{"compound": "CaGeSe₂", "space_group": "No. 31", "method": "r2SCAN+rVV10", "ratio of bulk modulus to shear modulus": 1.59, "longitudinal speed of sound [km/s]": 4.46, "S-wave velocity VS [km/s]": 2.61, "mean sound speed [km/s]": 2.89, "Debye temperature TD [K]": 296, "minimum lattice thermal conductivity [W/(m K)]": 0.64}
{"compound": "MoFe₂Pt₃", "space_group": "No. 123", "method": "r²SCAN", "remark": "metallic, and in good metals electrons carry most of the heat", "ratio of bulk modulus to shear modulus": 1.99, "longitudinal speed of sound [km/s]": 5.09, "S-wave velocity VS [km/s]": 2.79, "mean sound speed [km/s]": 3.11, "Debye temperature TD [K]": 382, "minimum lattice thermal conductivity [W/(m K)]": 1.0}
{"compound": "C2H7MnO8P", "space_group": "P21/c", "method": "r2SCAN+U+rVV10", "ratio of bulk modulus to shear modulus": 1.98, "longitudinal speed of sound [km/s]": 5.41, "S-wave velocity VS [km/s]": 2.97, "mean sound speed [km/s]": 3.32, "Debye temperature TD [K]": 481, "minimum lattice thermal conductivity [W/(m K)]": 1.5}
{"compound": "SrLa₄In₅", "space_group": "No. 123", "method": "r²SCAN", "remark": "metallic, and in good metals electrons carry most of the heat", "ratio of bulk modulus to shear modulus": 2.19, "longitudinal speed of sound [km/s]": 3.38, "S-wave velocity VS [km/s]": 1.80, "mean sound speed [km/s]": 2.01, "Debye temperature TD [K]": 190, "minimum lattice thermal conductivity [W/(m K)]": 0.39}